Computed values

solid Ru(C14H16) (C14H16 has SMILES CC(CCc1ccc[cH-]1)c1ccc[cH-]1), molecular crystal, space group P21/c, 4 formula units per primitive cell, hypothetical packing copied from the Fe analogue
functional: rev-vdW-DF2
mean Ru-C bond length: 2.176 Å
shortest intermolecular C-H contact: 2.56 Å
shortest intermolecular H-H contact: 2.20 Å
shortest intermolecular C-C contact: 3.59 Å
shortest intermolecular Ru-C contact: 4.03 Å

solid Ru(C18H24) (C18H24 has SMILES CC(C)C(c1ccc[cH-]1)C([c-]1cccc1)C(C)C), molecular P21 phase with a 2-formula-unit primitive cell
functional: rev-vdW-DF2
mean Ru-C bond length: 2.174 Å
shortest intermolecular C-H contact: 2.69 Å
shortest intermolecular H-H contact: 2.19 Å
shortest intermolecular C-C contact: 3.41 Å
shortest intermolecular Ru-C contact: 4.15 Å

solid Ru(C5H4I)(C5H5) (C5H4I has SMILES Ic1cc[cH-]c1), molecular crystal, space group Pc, 4 formula units per primitive cell, hypothetical packing copied from the Fe analogue
functional: rev-vdW-DF2
mean Ru-C bond length: 2.184 Å
shortest intermolecular C-H contact: 2.42 Å
shortest intermolecular I-I contact: 3.76 Å
shortest intermolecular C-C contact: 3.24 Å
shortest intermolecular Ru-C contact: 4.20 Å